Simulation summary

Within PBEsol, B2 Mg1 S3 Se1 (space group #8) is found to have an average electron effective mass of 0.58 mₑ.
the calcium tin iodide CaSnI4 (space group #12) was studied in r²SCAN+rVV10, where its ⟨d⟩ from the I site to its 3 NNs equals 3.156 Å.
Mg1 N1 O1 Sc1 (space group #123) (at 10 GPa) was studied in r²SCAN (remark: without LO-TO splitting), where its highest optical phonon frequency at Γ equals 589 1/cm.
Within PBEsol, the scandium niobium vanadium silicide Sc2NbVSi2 (space group #115) is found to have a density of states N(E) averaged over approximately EF ± 0.4 eV of 0.821 states/eV per atom, a spin polarization near the Fermi level of 0.43 %, an ω_max(Γ) of the simulation cell of 364.4 1/cm and a ΔH_mix relative to ScNbSi (P4/nmm) and ScVSi (P4/nmm) of 1.648 meV/atom.
C1 N3 Nb1 Ti3 (space group #25) was studied in PBEsol, where its softest optical mode frequency at q = 0 (negative if unstable) equals 156.4 1/cm, its electron-phonon interaction constant lambda equals 0.675 and its electron mean free path at 300 K equals 4.075 nm.
cesium strontium fluoride (space group #167) was studied in HSE06, where its theoretical bandgap equals 8.5 eV.
Within r²SCAN+D3(BJ), Al3 As2 Sb1 (space group #156) (remark: doubtful: it includes the strain energy of another functional's geometry) is found to have an E_f of -0.4 eV per atom.
Within HSE06, Pb6HgSe7 (space group I4/mmm) is found to have a theoretical bandgap of 0.5 eV.
SrAg5 intermetallic (space group #216) (at 1 GPa) was studied in HISS (remark: doubtful), where its density of states N(E) averaged over approximately EF ± 0.2 eV equals 0.390 states/eV per atom.
Within vdW-DF3-opt1, the cesium lanthanum scandium sulfide Cs3LaSc2S6 (space group #8) (remark: doubtful) is found to have an average electron effective mass of 0.67 mₑ.
Within PET-MAD-S 1.6 (machine-learned potential), Pt2AgB (space group Cmmm) is found to have an E_f of -0.1 eV per atom.
Na2PbGeSe4 (space group Cm) (+1.5% biaxial strain in the (010) plane) was studied in r²SCAN (remark: without LO-TO splitting), where its highest optical phonon frequency at Γ equals 271 1/cm.
silver metaborate (space group #12) was studied in HSE06, where its theoretical bandgap equals 3.2 eV.
CrPb2 intermetallic (space group #139) was studied in PBEsol (remark: not the ground state), where its volume per atom equals 24 Å3/atom.
Within GW (G0W0 from r²SCAN), As2 B5 Sb3 (space group #44) is found to have a theoretical min. direct gap of 1.362 eV.
Within MN12-L, TaIrSi (space group F-43m) is found to have an average electron effective mass of 0.26 mₑ.
ordered Mg2Ta0.5Nb0.5N3 (space group #8) (at 10 GPa) was studied in PBEsol (remark: without LO-TO splitting), where its highest optical phonon frequency at Γ equals 845 1/cm.
Within PET-MAD-S 1.6 (machine-learned potential), As1 Cs2 F6 Rb1 (space group #225) (remark: without LO-TO splitting) is found to have a highest optical phonon frequency at Γ of 459 1/cm.
Within HSE06, As1 P1 Rb2 Se6 (space group #44) is found to have a mass density of 3.647 g/cm3, an average nearest-neighbor distance of 2.515 Å, a unit-cell parameter a of 7.488 Å, a unit-cell parameter b of 9.155 Å, a cell length c of 9.971 Å and an average distance from P to its 4 nearest neighbors of 2.215 Å.
Ba2Pd3Ga intermetallic (space group #25) was studied in HSE06, where its E_f equals -0.7 eV per atom.
Within GFN1-xTB (tight binding), titanium monosulfide (space group #187) (+1.5% shear, axes [1-100] and [0001]) (remark: without LO-TO splitting) is found to have a highest optical phonon frequency at Γ of 290 1/cm.
Within HSE06, ScHfZr2 (space group Cmmm) is found to have a density of states N(E) averaged over approximately EF ± 0.2 eV of 1.087 states/eV per atom and an average vF of 3.695 10⁵ m/s.
K4SSe (space group R-3m) was studied in RS-DDH, where its theoretical bandgap equals 4.2 eV.
the scandium hafnium boride ScHfB4 (space group #71) was studied in HISS, where its volume per atom equals 10 Å3/atom.